DFT results

compound & symmetry & case & functional & remark & result \\
\hline
gas-phase dissociation Ru(Me-amd)(CO) → Ru(CO) + Me-amd & - & Me-amd: N,N'-dimethylacetamidinato & ωB97M-V//ωB97X-D3(BJ) & not checked against measurements & bond dissociation energy at 0 K 3.42 eV \\
second transition state in the aqueous cleavage of the Si-N bond of Si(OH)3-NH2 (a cluster model of silicon nitride) by HF with acetic acid & - & 3 further explicit waters, etchant at 1 mol/L, its parts already together, associative path; at this point: Si-N breaks & ωB97M-V/SMD//B3LYP-D4 & - & Si-N Wiberg bond order (bond to the leaving group) 0.11; intrinsic atomic orbital charge on the central Si 1.97 e; intrinsic atomic orbital charge on the leaving N -0.84 e \\
amorphous In-Ga-Zn-O (In:Ga:Zn = 1:3:6) & - & O atom (neighbours Ga at 1.88 Å (which has 4 O), Zn at 2.03 Å (4 O), Zn at 2.04 Å (4 O), Zn at 2.08 Å (3 O); 2.91 Å from the defect) at interstitial H (charge -1; as H on metal; nearest metals Zn at 1.7 Å, Zn at 1.7 Å, Zn at 2.9 Å, Ga at 3.0 Å and Zn at 3.3 Å) & r2SCAN ΔSCF & not checked against measurements; a learned potential made the glass; usually not the lowest form at this charge; includes a lasting rearrangement of the glass; without the cell's charged background, about 0.2 eV higher per unit of positive charge & core-level O 1s binding-energy shift (relative to its element's mean in the defect-free film) 0.74 eV \\
Mo & Im-3m & Ru on Mo's site & RPBE & the same calculation in PBEsol missed its lab check & relaxation volume -1.8 Å³; slope of the formation energy with tensile biaxial strain in the (110) plane 31 meV/%; slope of the formation energy with tensile strain under uniaxial stress along [100] 14 meV/% \\
amorphous InGaO_x (In/Ga = 3/1) & - & Ga atom (bonded to 5 O; 2.75 Å from the defect) at an O vacancy (charge +2; the missing O was bonded to 1 In and 2 Ga; nearest metals Ga at 2.1 Å, In at 2.3 Å, Ga at 2.8 Å, In at 3.4 Å and Ga at 3.4 Å) & LAK on r2SCAN geometries & such values missed their lab check; a learned potential made the glass; includes a lasting rearrangement of the glass & quadrupole coupling C_Q of ⁷¹Ga 31.5 MHz \\
low-density non-crystalline InGaZnO$_4$ (mass density 5.53 g/cm³) & - & O atom (neighbours Ga at 1.84 Å (which has 4 O), Ga at 1.86 Å (4 O), Zn at 2.22 Å (5 O)), pristine, quenched model 1, 1 eV broadening, energies calibrated against the measured ZnO peak & r2SCAN with a full core hole & such values missed their lab check; a learned potential made the glass & onset of the O K-edge absorption (where the cross-section reaches 0.25 Mb) 532.34 eV; centroid of the O K-edge absorption (over 528 to 548 eV) 538.42 eV; peak energy of the O K-edge absorption (1st of 3 peaks) 534.8 eV; peak energy of the O K-edge absorption (2nd of 3 peaks) 540.0 eV; peak energy of the O K-edge absorption (3rd of 3 peaks) 546.3 eV \\
adsorbate-free Si(100) with buckled Si-Si dimers in a p(2×2) arrangement & - & C atom (bonded to H and 2 C, and to Si of the surface; one of 2 alike) of intact adsorbed thiophene, surface concentration Γ = 0.85 nm⁻² & r2SCAN+rVV10 & - & bond length C-H 1.09 Å; shortest bond length C-C 1.56 Å; longest bond length C-C 1.58 Å; bond length C-Si (to the surface) 2.00 Å; height above the adsorbate-free surface's top heavy atom 1.3 Å \\
amorphous In-Ga-Zn-O (In:Ga:Zn = 2:1:1) & - & O atom (neighbours Ga at 2.01 Å (which has 5 O), In at 2.03 Å (4 O), In at 2.27 Å (5 O), In at 2.27 Å (5 O); 2.59 Å from the defect) at an O vacancy (charge 0; the missing O was bonded to 4 In; nearest metals In at 1.7 Å, In at 1.9 Å, In at 2.4 Å, In at 2.7 Å and In at 3.6 Å), 1 eV broadening applied, energy calibrant: measured ZnO peak & r2SCAN with half a core hole & such values missed their lab check; a learned potential made the glass & onset of the O K-edge absorption (where the cross-section reaches 0.25 Mb) 531.20 eV; centroid of the O K-edge absorption (over 528 to 548 eV) 538.42 eV; peak energy of the O K-edge absorption (1st of 3 peaks) 532.5 eV; peak energy of the O K-edge absorption (2nd of 3 peaks) 535.0 eV; peak energy of the O K-edge absorption (3rd of 3 peaks) 538.6 eV \\
reaction RuO(Cp)* → RuO* + (Cp)* on Ru(10-11) & - & - & RPBE//rev-vdW-DF2 & this method puts whole depositions too far uphill & reaction energy (each species adsorbed separately) 0.15 eV \\
diffusion of the interstitial H along the coincidence interface of Al3Sc(111) with O-terminated α-quartz SiO2(0001) & - & lattices matched 3:4 by surface cells, in-plane rotation 30°, SiO$_2$ lattice strained to fit by 1.7% and 1.7% & RPBE & the same calculation in r2SCAN missed its lab check; an idealized interface; a lower structure may exist & migration barrier (along [10-1]) 0.94 eV; migration barrier (along [-12-1]) 0.94 eV; migration barrier in the easiest direction minus the bulk's 0.80 eV; migration barrier in the easiest direction minus the bulk's, plus the segregation energy -0.43 eV \\
cubic Rh & Fm$\bar{3}$m & unsupported 0.66-nm-thick nanosheet with (111) faces, made, slab of 3 atomic layers, ordered Cl adlayer (8 atoms/nm²) on the top surface & RPBE on rescaled r2SCAN geometries & not checked against measurements; the adsorbed atoms are so close that they probably repel and overlap & adsorption energy per Cl atom (against ½ Cl2, negative if bound, without zero-point energy) -0.89 eV \\
hydroxylated α-Al$_2$O$_3$(0001) surface (15.3 bridging OH nm⁻²) & - & reaction O-H* + SiMe3(NMe2) → O-SiMe3* + HNMe2 (first ligand exchange), 1.37 nm² surface cell & r2SCAN+rVV10 & not checked against measurements; includes a rearrangement after desorption; the by-product is still bonded & desorption energy of the gaseous product -1.76 eV \\